Calculated properties

As impurity at the bcc-Mo Σ11(332)[11̄0] STGB, 1 solute atom per 0.93 nm²
functional: DFT-r2SCAN
remark: this method missed its lab check
segregation energy from a substitutional site in bulk Mo (negative if bound) (most stable site): -0.98 eV